La6NO5 in C2/m, (010) surface, 16.3 Å film; BEEF-vdW; work function 2.87 eV
Ga1 Ir2 W1(110) surface in P4/mmm, 4.0 Å film; r²SCAN+SOC; work function 4.87 eV